Computed values

With DFT-r2SCAN, we obtain for an N vacancy near the interface of SiO$_2$ on polar GaN surfaces (0.7 Å deep in GaN from interface 2, the N-polar (000$\bar{1}$) face of GaN in contact with SiO$_2$, coordinated by 3 Ga and 1 Si) (remark: one site in one model; one charge is only metastable; the defect moves or rebonds away from this site; the same calculation in HSE06 missed its lab check) a defect transition level (+2/+1) above E$_V$ of GaN of -0.19 eV, a defect transition level (+1/0) above E$_V$ of GaN of 3.72 eV and a defect transition level (+1/-1) above E$_V$ of GaN of 3.02 eV.